* MnReB$_8$ [P2/m]: HSEsol net spin moment 0.09 μ_B/atom
* BaGeV$_2$O$_8$ [P-3m1]: DFT (PBEsol) (remark: doubtful) hole eff. mass (directional harmonic avg.) 1.964 m_0